Calculated properties

Within HSE06, interstitial Au in glassy InGaZnO (atomic ratio In:Ga:Zn:O = 14.3:14.3:14.3:57.1) (remark: this method missed its lab check; a learned potential made the glass; only 3 of 6 sites gave a value; often inside a band) is found to have a std. dev. over sites, vertical level vs. VBM, 0 → -1 of 0.21 eV.

glassy Si0.429B0.571:H (37 at.% H, ρ = 2.069 g/cm³) was studied in r2SCAN+rVV10 (remark: a learned potential made the glass), where its 300 K min. thermal conductivity (Cahill-Pohl) equals 1.5 W m⁻¹ K⁻¹, its high-temperature k_min from the Cahill model equals 2.1 W m⁻¹ K⁻¹, its longitudinal elastic wave speed equals 8.12 km/s and its transverse sound velocity equals 4.45 km/s.

amorphous Zr72Zn28 oxide was studied in r2SCAN+rVV10 (remark: a learned potential made the glass; this method failed its lab check; its conductivities tend to be low), where its thermal conductivity at 100 K from Allen-Feldman theory equals 0.494 W m⁻¹ K⁻¹, its thermal conductivity at 150 K from Allen-Feldman theory equals 0.696 W m⁻¹ K⁻¹, its thermal conductivity at 200 K from Allen-Feldman theory equals 0.837 W m⁻¹ K⁻¹, its thermal conductivity at 250 K from Allen-Feldman theory equals 0.935 W m⁻¹ K⁻¹, its thermal conductivity at 400 K from Allen-Feldman theory equals 1.09 W m⁻¹ K⁻¹ and its thermal conductivity at 500 K from Allen-Feldman theory equals 1.13 W m⁻¹ K⁻¹.

Within HSE06, interstitial Al in glassy HfO (atomic ratio Hf:O = 33.3:66.7) (avg. over sites) (remark: this method missed its lab check; a learned potential made the glass) is found to have a vertical transition level (+1 → +2) relative to the valence band maximum of 2.42 eV and an E_CBM − ε_vert(+1→+2) of 3.18 eV.

glassy Ge–Sb–Se (25 at.% Ge, 20 at.% Sb and 55 at.% Se) was studied in r2SCAN+rVV10 (remark: a learned potential made the glass), where its optical dielectric constant equals 9.80 and its static dielectric constant κ equals 18.9.

glassy Si0.676N0.324:H (29 at.% H, ρ = 2.464 g/cm³) was studied in r2SCAN+rVV10 (remark: a learned potential made the glass; this method failed its lab check; its conductivities tend to be low), where its Allen–Feldman thermal conductivity κAF at room temperature equals 0.767 W m⁻¹ K⁻¹ and its thermal diffusivity κ/(ρc) at room temperature equals 0.387 mm²/s.

glassy SiCaYOx (Si:Ca:Y = 72:17:11) was studied in r2SCAN+rVV10 (remark: a learned potential made the glass; this method failed its lab check; its conductivities tend to be low), where its Allen–Feldman thermal conductivity κAF at room temperature equals 0.783 W m⁻¹ K⁻¹ and its thermal diffusivity κ/(ρc) at room temperature equals 0.418 mm²/s.

amorphous Si56Y44 oxynitride with 27% N was studied in r²SCAN (remark: a learned potential made the glass), where its calculated band gap Eg including band-tail states equals 3.608 eV.